DFT results

compound; case; theory; binding energy (positive if they attract) (O_S(0) + Ta_Mo(-1) → O_S–Ta_Mo(-1)) [eV]
2H-MoS2; defect pair of substitutional Ta on the Mo site and substitutional O on the S site; DFT-HSE06; 0.29